As measured, Ag2 S1 (α, acanthite, P21/c) has a band gap of 0.9 eV (300 K, direct).
Q: What does HSE06 give for Ag2 S1 (P212121)?
A: The calculated E_gap is 0.08 eV.